At the r2SCAN+rVV10 level, an antiparallel bilayer of H-WTe2 on ZrS2 in AbC BaB stacking (stacking sequence read from the bottom up, capital letters denote anions, lattice-matched by strain) (remark: not checked against measurements; rough, as the gap is nearly or fully closed) shows an energy relative to AbC AcA stacking of 28.69 meV per unit cell, an interlayer spacing between the facing atomic planes of 3.381 Å, an electrostatic potential step (vacuum above minus below) of 442.9 mV, an interlayer shear mode of rigid layers of 10.7 cm-1, an interlayer breathing mode of rigid layers of 29.8 cm-1 and an electron transfer from the lower layer to the upper of -12.96 ×10¹² cm⁻².